| Crystal | Symmetry | Method | Result |
|---|---|---|---|
| Sc3RhIn3Si2 | P-62m | r2SCAN | λ_dip (reflectance) 530 nm; dip reflectivity R_dip 47 % |
| CsNaPaS3 | P21/m | r2SCAN+rVV10 | depth of the other spin channel's band edge below the valence band maximum 2.21 eV; opposite-spin CBM relative to the overall CBM 0.35 eV |
| Ba8Mg2Au | C2/m | r2SCAN | calculated E_g 0.00 eV |
| BaV2TeO8 | C2/m | r2SCAN | Ba 5p PDOS per atom integrated over occupied states 5.9; DOS-weighted average of E − E_VBM over occupied Ba 5p states -11.67 eV; V 3d PDOS per atom integrated over occupied states 3.0; DOS-weighted average of E − E_VBM over occupied V 3d states -4.24 eV; Te 5s PDOS per atom integrated over occupied states 1.6; DOS-weighted average of E − E_VBM over occupied Te 5s states -8.29 eV |